Computed values

GGA-PBEsol gives a (10-10)-oriented rhombohedral CaAg2Ga surface (No. 166) (film thickness 5.2 Å) a work function φ of 3.3 eV.

HISS predicts that the (100) surface of Sc4SiPS2 (I-4m2) (10.5 Å film) has a work function φ of 3.5 eV.

AM05 gives neutral Mg_P in a sheet of CaMgP2Se6 (30-atom simulation cell) (remark: doubtful) a work function φ of 5.9 eV.

HSE gives a (100)-oriented tetragonal Sc2Pd2Ag surface (No. 127) (film thickness 7.3 Å) a work function φ of 3.2 eV.

HSE predicts that a (110)-oriented slab of MgScRhPd (ca. 11 Å thick, outermost magnesium exchanged for silver) has a work function φ of 4.0 eV.

r²SCAN gives the (101) surface of Fe5Ir (P4/mmm) (8.0 Å film) a work function φ of 4.1 eV.

HSE predicts that a (100)-oriented orthorhombic Ba3In2Ge2 surface (No. 71) (film thickness 6.7 Å) has a work function φ of 2.7 eV.

PBEsol+SOC gives the (001) surface of HoAu2 (I4/mmm) (4.5 Å film) a work function φ of 4.6 eV.